Simulation summary

Calculations on Sn₂HgMgP₄ (I-4, No. 82) with r²SCAN yield a total magnetic moment per atom of 0.00 μB per atom. Calculations on langasite-type Zn₃La₃Ge₂SbO₁₄ with HSE06 yield a total magnetic moment per atom of 0.00 μB per atom. Calculations on Tl₂SeS (Fmmm, No. 69) with HSE06+D3 yield a total magnetic moment per atom of 0.00 μB per atom. With r²SCAN, we obtain for L12 Co₃Ti (Pm-3m, No. 221) a total magnetic moment per atom of 0.71 μB per atom.